First-principles data

When the initial uptake of MoCl5 after the inhibitor (dimethylamino)trimethylsilane (100 Pa; a layer with a one-molecule gap in each cell wherever it stays, which leaves SiOCH with none) on bare Mo(110) surface versus a methylated amorphous SiO₂ surface used to model SiOCH, with 2.8 Si-CH₃ and 1.4 OH per nm² (under 10 Pa of precursor) is calculated with transition-state theory on rev-vdW-DF2//r2SCAN+rVV10 (no better than guessing on published processes) (remark: this method missed its lab check on sticking probabilities; first steps on ideal surfaces, not a film's selectivity; one patch of a glass that a learned potential made; the slab may have a lower form; this approach missed its lab check on selectivity; uptake on Mo(110) may be too high), the log10 of the uptake rate ratio of Mo(110) to SiOCH at 250 °C is 4.2, the log10 of the uptake rate ratio of Mo(110) to SiOCH at 400 °C is 4.3 and the log10 of the uptake rate ratio of Mo(110) to SiOCH at 550 °C is 4.4.